Simulation summary

- beta-Si$_3$N$_4$ [P6$_3$/m], Y substituting for Si, N$_{defect}$ = 1e20 cm^-3, charge state -1, free-carrier scattering omitted: r²SCAN + T-matrix and Boltzmann transport (remark: this method missed its lab check on dopants that give free carriers; this method makes the pure crystal's conductivity far too high) mean phonon-defect scattering rate from the mass change alone (2 THz) 0.73 ns⁻¹, mean phonon-defect scattering rate from the mass change alone (3 THz) 6.2 ns⁻¹, mean phonon-defect scattering rate from the mass change alone (4 THz) 21 ns⁻¹, mean phonon-defect scattering rate from the mass change alone (6 THz) 150 ns⁻¹, mean phonon-defect scattering rate from the mass change alone (8 THz) 88 ns⁻¹, mean phonon-defect scattering rate from the mass change alone (12 THz) 58 ns⁻¹
- α-cristobalite SiO$_2$ (101) with silanol number α$_{OH}$ = 4.9 nm⁻² (single silanols), N atom (in a molecule with no bond to the surface; bonded to H, C and N; donating an H bond to O) of intact adsorbed 1,2,4-triazole, adsorbed at a surface density of 0.61 × 10¹⁴ per cm²: HSE06 ΔSCF on r²SCAN+rVV10 geometries (remark: not checked against measurements) core-level N 1s binding-energy shift (relative to N bonded to H, C and N in gaseous triazole) -0.06 eV